| Compound | Space group | System | Functional | Remark | Result | expt. |
|---|---|---|---|---|---|---|
| BaTiF6 | Fm-3m | - | SCAN+rVV10 | - | formation energy per atom -3.9 eV/atom | - |
| MgGeO3 | R32 | - | mBJ | doubtful | directional harmonic mean hole mass ⟨1/mh*⟩⁻¹ 3.735 m_0 | - |
| TaPt | Cmcm | +3% biaxial strain in the (010) plane | PBEsol | - | density of states N(E) averaged over approximately EF ± 0.2 eV 0.872 states/eV per atom; mean Fermi speed 3.366 10⁵ m/s; strain energy 32.98 meV atom⁻¹; average in-plane stress (tensile positive) 10.22 GPa | - |
| AgAlS2 | P3m1 | +1% biaxial strain in the (10-10) plane | PET-OMAD-S (machine-learned potential) | without LO-TO splitting | highest Γ-point phonon frequency 439 cm⁻¹ | - |
| MgLaIrGe2 | I-4m2 | - | r²SCAN+SOC | - | volume 20 Å3/atom | - |
| Zn2Sc3InO8 | R-3m | on the lattice of Zn2Al3InO8 | r²SCAN+D3(BJ)-ATM | - | lowest zone-centre optic mode frequency (negative when imaginary) -63.98 cm⁻¹; orientationally averaged electronic relative permittivity εr,∞ 4.156; direction-averaged n(0) 2.039; birefringence n∥ − n⊥ relative to the optic axis 0.026 | - |
| Be4ZnSe5 | R3m | - | HSE06 | - | computed min. direct gap 4.017 eV | - |
| ordered Cd0.5Hg0.5Te | R3m | - | MACE-MPA-0 (machine-learned potential) | - | formation energy per atom -0.3 eV/atom | - |
| Sr2SiO4 | I4/mmm | - | rMS-RPBEl | - | electron effective mass 0.39 m_0 | - |
| ZrVCu2Ge4 | P4mm | - | PET-OMAD-S (machine-learned potential) | - | lowest zone-centre optic mode frequency (negative when imaginary) 96.33 cm⁻¹ | - |
| In2AlPSb2 | I-4m2 | - | PBEsol | - | VRH shear modulus G 26.40 GPa; VRH Young's modulus 67.91 GPa; c11 94.03 GPa; c12 23.81 GPa; c13 40.77 GPa | - |
| LaTaO4 | C2/c | - | HSE06 | - | ρ_calc 7.724 g/cc; mean NN distance 1.979 angstrom; cell length a 7.225 angstrom; cell length b 11.47 angstrom; cell length c 5.142 angstrom; ∠(a, c) of the conventional cell 129.2 degrees | - |
| MgAg6Al | P-6m2 | - | r²SCAN | - | volume 17 Å3/atom | - |
| ordered SnYCuAs1.5P0.5 | Cm | - | PBEsol | - | incompressibility 73 GPa | - |
| Cu3AsSe4 | P-43m | - | HSE06 | - | Poisson's ratio (Voigt–Reuss–Hill average) 0.324; vL (polycrystal) 4.202 km s⁻¹; transverse sound velocity vt of the polycrystalline aggregate 2.145 km s⁻¹; elastic-constant Debye temperature TD 256.9 K | Cu3AsSe4 (I-42m): longitudinal speed of sound = 3.5 km/s (298 K, ultrasound), transverse speed of sound = 2.1 km/s (298 K, ultrasound); Cu3AsSe4 (sphalerite, F-43m): Debye temperature = 169 K |
| Hf2TiS4Se2 | P3m1 | - | HSE06+D3(BJ) | - | computed band gap 0.7 eV | - |
| Cu2Al3 | P-3m1 | - | PET-OMat-S (machine-learned potential) | without LO-TO splitting | highest Γ-point phonon frequency 344 cm⁻¹ | - |
| HfRhNiCu | Pmmm | +0.8% biaxial strain in the (001) plane | PBEsol | - | volume 14 Å3/atom | - |
| CdAlSbSe | R3m | - | PBEsol | - | c13 32.05 GPa; c33 95.41 GPa; c44 19.10 GPa; Poisson's ratio (Voigt–Reuss–Hill average) 0.312; vL (polycrystal) 4.060 km s⁻¹; transverse sound velocity vt of the polycrystalline aggregate 2.124 km s⁻¹ | - |
| ordered Ba0.5Sr2.5OS2 | Cm | - | PBEsol | doubtful | electron effective mass 0.44 m_0 | - |
| Cu6AsN | Fm-3m | - | HSE06 | - | ρ_calc 5.250 g/cc; mean NN distance 1.962 angstrom; cell length a 8.410 angstrom; average distance between N and its 6 nearest neighbours 1.915 angstrom; average distance between As and its 6 nearest neighbours 2.290 angstrom | - |
| Al4NAs3 | Amm2 | +1% biaxial strain in the (001) plane | optB86b-vdW | doubtful: the average over energy may be far from the value at the Fermi level itself, and can even change the other way | density of states N(E) averaged over approximately EF ± 0.2 eV 0.112 states/eV per atom | - |
| WTaSi2 | P-6m2 | on the lattice of WMoSi2 | BEEF-vdW | - | density of states N(E) averaged over approximately EF ± 0.2 eV 0.543 states/eV per atom; mean Fermi speed 4.591 10⁵ m/s | - |
| Y2SeH4 | R-3m | - | MACE-MPA-0 (machine-learned potential) | - | volume 13 Å3/atom | - |